{"compound": "Y3SbO7", "space_group": "Cmcm", "system": "Bi substituting for Sb, 1 in 4", "method": "HSE06", "calculated max. energy gap near E_F [eV]": 3.639, "calculated E_gap (HOMO-LUMO) [eV]": 3.639}
{"compound": "rorisite (CaFCl)", "space_group": "P4/nmm", "system": "V_{F} (q = 0) center, 48-atom simulation cell", "method": "PBEsol", "calculated max. energy gap near E_F [eV]": 4.205, "calculated E_gap (HOMO-LUMO) [eV]": 0.961}
{"compound": "indium phosphide InP", "system": "Ta_{In} center, 1/16 substitution", "method": "DSH", "calculated max. energy gap near E_F [eV]": 0.751, "calculated E_gap (HOMO-LUMO) [eV]": 0.662, "total spin moment m_s of the cell [μ_B]": 2, "maximum local spin moment [μ_B]": 1.175, "expt.": "undoped InP (sphalerite, F-43m): band gap 1.35 eV (at Γ)"}
{"compound": "barium cadmium antimonide Ba₂CdSb₂", "space_group": "Ibam", "method": "HSE06", "calculated max. energy gap near E_F [eV]": 0.763, "calculated E_gap (HOMO-LUMO) [eV]": 0.763}
{"compound": "Na₂LaSbTe₄", "space_group": "P2/m", "system": "La_{Na} (q = 0) center (site 1 of 2), 32-atom simulation cell", "method": "r2SCAN", "calculated max. energy gap near E_F [eV]": 1.367, "calculated E_gap (HOMO-LUMO) [eV]": 0.000}
{"compound": "HfSHBr", "system": "In_{Hf} center in a sheet, 1/9 substitution", "method": "HSE06", "calculated max. energy gap near E_F [eV]": 3.002, "calculated E_gap (HOMO-LUMO) [eV]": 0.000}
{"compound": "wurtzite ZnSe", "space_group": "P6₃mc", "method": "TASK", "calculated max. energy gap near E_F [eV]": 2.853, "calculated E_gap (HOMO-LUMO) [eV]": 2.853, "expt.": "band gap 2.8 eV (wurtzite, 0 K, direct)"}
{"compound": "Cd2Zn2S3Se", "space_group": "Amm2", "method": "evGW@r2SCAN", "calculated max. energy gap near E_F [eV]": 2.180, "calculated E_gap (HOMO-LUMO) [eV]": 2.180}
{"compound": "BaSiO3", "space_group": "P212121", "system": "Se substituting for O (site 2 of 3), 1 in 24", "method": "HSE06", "calculated max. energy gap near E_F [eV]": 5.266, "calculated E_gap (HOMO-LUMO) [eV]": 5.266}
{"compound": "indium aluminum antimonide In₃Al₂Sb₅", "space_group": "I4̄m2", "method": "PBEsol", "calculated max. energy gap near E_F [eV]": 0.268, "calculated E_gap (HOMO-LUMO) [eV]": 0.268}
{"compound": "AlBN2", "space_group": "P3m1", "system": "neutral B vacancy, 36-atom cell", "method": "r2SCAN", "calculated max. energy gap near E_F [eV]": 3.431, "calculated E_gap (HOMO-LUMO) [eV]": 0.493}
{"compound": "ZnTe", "space_group": "F-43m", "system": "Sc substituting for Zn, 1 in 16", "method": "DSH", "remark": "doubtful: the run may have ended in a false, metastable or unconverged electronic or spin state", "calculated max. energy gap near E_F [eV]": 2.238, "maximum local spin moment [μ_B]": 0.030, "expt.": "undoped ZnTe (cubic, F-43m): band gap 2.25 eV (300 K)"}